Simulation summary

HSE12s run on In5Ga3P4As4 (P3m1), Al substituting for In (site 3 of 5), 1 in 15 finished: theoretical largest gap near E_F = 1.004 eV, theoretical occupied-unoccupied gap = 1.004 eV
HSE06+D3(BJ) run on HfZrSSe3 (No. 164) finished: theoretical largest gap near E_F = 0.970 eV, theoretical occupied-unoccupied gap = 0.970 eV
HSE run on SbAsO3, two-dimensional structure finished: theoretical largest gap near E_F = 5.284 eV, theoretical occupied-unoccupied gap = 5.284 eV
r2SCAN+D3(BJ)-ATM run on TiP2S6 (No. 146), neutral S-site vacancy (VS) (site 1 of 2), 36 atoms/cell finished: theoretical largest gap near E_F = 1.221 eV, theoretical occupied-unoccupied gap = 1.221 eV
HSE06+D3(BJ) run on In4Ga4Se7Te (No. 6), neutral Ga-on-In antisite (GaIn) (site 1 of 4), 32 atoms/cell finished: theoretical largest gap near E_F = 1.261 eV, theoretical occupied-unoccupied gap = 1.261 eV
r2SCAN+D3(BJ) run on Ca2CdAsSb (Cmc21), Al substituting for Cd, 1 in 6 finished: theoretical largest gap near E_F = 0.950 eV, theoretical occupied-unoccupied gap = 0.000 eV
HSE run on magnesium manganese indium sulfide (MgMnIn4S8) (No. 160), P substitutional on S (PS) (next to 3 In and 1 Mg), 1 out of 16 (remark: not the ground state) finished: theoretical largest gap near E_F = 0.724 eV, theoretical occupied-unoccupied gap = 0.000 eV, net spin magnetic moment per cell = 9 μ_B, max. atomic spin moment m_s = 4.444 μ_B
DD-PBE0 run on rhombohedral KNbO3 (No. 160) finished: theoretical largest gap near E_F = 4.044 eV, theoretical occupied-unoccupied gap = 4.044 eV
HSE run on Ba4PBiO (I4mm), neutral Bi-on-P antisite, 35-atom cell finished: theoretical largest gap near E_F = 1.168 eV, theoretical occupied-unoccupied gap = 1.168 eV
LDA run on Zn4STe3 (R3m), I substituting for Te (site 2 of 3), 1 in 12 finished: theoretical largest gap near E_F = 0.289 eV, theoretical occupied-unoccupied gap = 0.000 eV
HSE run on Ga3PAsSb (No. 8), Bi substitutional on Sb (BiSb) (site 2 of 2), with 8.33% bismuth finished: theoretical largest gap near E_F = 0.310 eV, theoretical occupied-unoccupied gap = 0.310 eV
HSE run on MgCdSSe (No. 8), neutral Se-on-S antisite (SeS) (next to 2 Cd and 2 Mg), 36 atoms/cell finished: theoretical largest gap near E_F = 2.612 eV, theoretical occupied-unoccupied gap = 2.612 eV